DFT results

## F_1 on W(211)
transition-state theory on PBEsol results
remark: the same calculation in r2SCAN+rVV10 missed its lab check on barriers
surface-diffusion hop rate per path, lowest-barrier direction, 25 °C: 3.6e+07 s⁻¹
surface-diffusion hop rate per path, lowest-barrier direction, 100 °C: 4.1e+08 s⁻¹
surface-diffusion hop rate per path, lowest-barrier direction, 250 °C: 6.7e+09 s⁻¹
surface-diffusion hop rate per path, lowest-barrier direction, 400 °C: 3.1e+10 s⁻¹

## F_1 on Mo(100)
transition-state theory on PBEsol results
remark: the same calculation in r2SCAN+rVV10 missed its lab check on barriers; a lower route may have been missed
surface-diffusion hop rate per path, lowest-barrier direction, 25 °C: 1.9e+09 s⁻¹
surface-diffusion hop rate per path, lowest-barrier direction, 100 °C: 1e+10 s⁻¹
surface-diffusion hop rate per path, lowest-barrier direction, 250 °C: 6.5e+10 s⁻¹
surface-diffusion hop rate per path, lowest-barrier direction, 400 °C: 1.9e+11 s⁻¹

## Mg_1 on Ni(100)
transition-state theory on r²SCAN+rVV10 with RPBE's prefactor results
remark: this method missed its lab check on barriers
surface-diffusion hop rate per path, lowest-barrier direction, 25 °C: 4.3e+06 s⁻¹
surface-diffusion hop rate per path, lowest-barrier direction, 100 °C: 6.9e+07 s⁻¹
surface-diffusion hop rate per path, lowest-barrier direction, 250 °C: 1.6e+09 s⁻¹
surface-diffusion hop rate per path, lowest-barrier direction, 400 °C: 9.4e+09 s⁻¹

## single platinum adatom on copper (100) subjected to 3% in-plane biaxial compression
transition-state theory on r²SCAN+rVV10 results
remark: not checked against measurements
surface-diffusion hop rate per path, lowest-barrier direction, 25 °C: 0.0012 s⁻¹
surface-diffusion hop rate per path, lowest-barrier direction, 100 °C: 1.4 s⁻¹
surface-diffusion hop rate per path, lowest-barrier direction, 250 °C: 4600 s⁻¹
surface-diffusion hop rate per path, lowest-barrier direction, 400 °C: 410000 s⁻¹

## single titanium adatom on rhodium (111) subjected to 1.5% in-plane biaxial compression
transition-state theory on r²SCAN+rVV10 with PBEsol's prefactor results
remark: not checked against measurements; the slab's magnetism may be an artefact
surface-diffusion hop rate per path, lowest-barrier direction, 25 °C: 3.1e+07 s⁻¹
surface-diffusion hop rate per path, lowest-barrier direction, 100 °C: 3.1e+08 s⁻¹
surface-diffusion hop rate per path, lowest-barrier direction, 250 °C: 4.3e+09 s⁻¹
surface-diffusion hop rate per path, lowest-barrier direction, 400 °C: 1.8e+10 s⁻¹

## Ir_1 on Ag(100)
transition-state theory on RPBE with r²SCAN+rVV10's prefactor results
remark: the same calculation in r2SCAN+rVV10 missed its lab check on barriers; functionals disagree on its spin
surface-diffusion hop rate per path, lowest-barrier direction, 25 °C: 6.7e-07 s⁻¹
surface-diffusion hop rate per path, lowest-barrier direction, 100 °C: 0.0038 s⁻¹
surface-diffusion hop rate per path, lowest-barrier direction, 250 °C: 74 s⁻¹
surface-diffusion hop rate per path, lowest-barrier direction, 400 °C: 18000 s⁻¹

## single Ge adatom on clean GaAs(110)
transition-state theory on HSE06//r²SCAN+rVV10 with r²SCAN+rVV10's prefactor results
remark: the same calculation in r2SCAN+rVV10 missed its lab check on barriers
surface-diffusion hop rate per path, lowest-barrier direction, 25 °C: 64000 s⁻¹
surface-diffusion hop rate per path, lowest-barrier direction, 100 °C: 2e+06 s⁻¹
surface-diffusion hop rate per path, lowest-barrier direction, 250 °C: 1e+08 s⁻¹
surface-diffusion hop rate per path, lowest-barrier direction, 400 °C: 9.3e+08 s⁻¹

## single H adatom on clean NiAl(110)
transition-state theory on r²SCAN+rVV10 results
remark: this method missed its lab check on barriers
surface-diffusion hop rate per path, lowest-barrier direction, 25 °C: 1.4e+09 s⁻¹
surface-diffusion hop rate per path, lowest-barrier direction, 100 °C: 8.9e+09 s⁻¹
surface-diffusion hop rate per path, lowest-barrier direction, 250 °C: 7.3e+10 s⁻¹
surface-diffusion hop rate per path, lowest-barrier direction, 400 °C: 2.3e+11 s⁻¹

## single Pt adatom on Pt(111) at +1.5% biaxial strain
transition-state theory on r²SCAN+rVV10 with PBEsol's prefactor results
remark: not checked against measurements; the slab's magnetism may be an artefact
surface-diffusion hop rate per path, lowest-barrier direction, 25 °C: 170000 s⁻¹
surface-diffusion hop rate per path, lowest-barrier direction, 100 °C: 4.6e+06 s⁻¹
surface-diffusion hop rate per path, lowest-barrier direction, 250 °C: 2e+08 s⁻¹
surface-diffusion hop rate per path, lowest-barrier direction, 400 °C: 1.6e+09 s⁻¹

## one W atom adsorbed on two Ir monolayers grown pseudomorphically on Ru(0001)
transition-state theory on RPBE with r²SCAN+rVV10's prefactor results
remark: not checked against measurements; the added element's arrangement is assumed
surface-diffusion hop rate per path, lowest-barrier direction, 25 °C: 14 s⁻¹
surface-diffusion hop rate per path, lowest-barrier direction, 100 °C: 2700 s⁻¹
surface-diffusion hop rate per path, lowest-barrier direction, 250 °C: 1.1e+06 s⁻¹
surface-diffusion hop rate per path, lowest-barrier direction, 400 °C: 3e+07 s⁻¹

## a single H adatom on Os(0001)
transition-state theory on RPBE with r²SCAN+rVV10's prefactor results
remark: the same calculation in r2SCAN+rVV10 missed its lab check on barriers
surface-diffusion hop rate per path, lowest-barrier direction, 25 °C: 3.4e+11 s⁻¹
surface-diffusion hop rate per path, lowest-barrier direction, 100 °C: 7.2e+11 s⁻¹

## single S adatom on clean ZrN(100)
transition-state theory on r²SCAN+rVV10 results
remark: this method missed its lab check on barriers; the program warned about an electronic state
surface-diffusion hop rate per path, lowest-barrier direction, 25 °C: 9.2e+08 s⁻¹
surface-diffusion hop rate per path, lowest-barrier direction, 100 °C: 5.4e+09 s⁻¹
surface-diffusion hop rate per path, lowest-barrier direction, 250 °C: 4e+10 s⁻¹
surface-diffusion hop rate per path, lowest-barrier direction, 400 °C: 1.2e+11 s⁻¹

## F_1 on Zr(0001)
transition-state theory on r²SCAN+rVV10 with PBEsol's prefactor results
remark: this method missed its lab check on barriers; the slab's magnetism may be an artefact
surface-diffusion hop rate per path, lowest-barrier direction, 25 °C: 120000 s⁻¹
surface-diffusion hop rate per path, lowest-barrier direction, 100 °C: 4.1e+06 s⁻¹
surface-diffusion hop rate per path, lowest-barrier direction, 250 °C: 2.2e+08 s⁻¹
surface-diffusion hop rate per path, lowest-barrier direction, 400 °C: 2.1e+09 s⁻¹

## single In adatom on one-layer MoTe₂
transition-state theory on HSE06//r²SCAN+rVV10 with r²SCAN+rVV10's prefactor results
remark: the same calculation in r2SCAN+rVV10 missed its lab check on barriers; only a scale, as the barrier is under 3 kT
surface-diffusion hop rate per path, lowest-barrier direction, 400 °C: 1.3e+11 s⁻¹

## isolated In adatom on O-terminated TiN(111) (a full O monolayer in place of the next N layer)
transition-state theory on RPBE with r²SCAN+rVV10's prefactor results
remark: the same calculation in r2SCAN+rVV10 missed its lab check on barriers; an idealized termination; only a scale, as the barrier is under 3 kT
surface-diffusion hop rate per path, lowest-barrier direction, 25 °C: 4.2e+11 s⁻¹
surface-diffusion hop rate per path, lowest-barrier direction, 100 °C: 5.1e+11 s⁻¹
surface-diffusion hop rate per path, lowest-barrier direction, 250 °C: 6.3e+11 s⁻¹
surface-diffusion hop rate per path, lowest-barrier direction, 400 °C: 7.1e+11 s⁻¹

## single Ru adatom on monolayer WS₂ under 3% of biaxial tension
transition-state theory on HSE06//r²SCAN+rVV10 with r²SCAN+rVV10's prefactor results
remark: the same calculation in r2SCAN+rVV10 missed its lab check on barriers
surface-diffusion hop rate per path, lowest-barrier direction, 25 °C: 0.00019 s⁻¹
surface-diffusion hop rate per path, lowest-barrier direction, 100 °C: 0.39 s⁻¹
surface-diffusion hop rate per path, lowest-barrier direction, 250 °C: 2400 s⁻¹
surface-diffusion hop rate per path, lowest-barrier direction, 400 °C: 300000 s⁻¹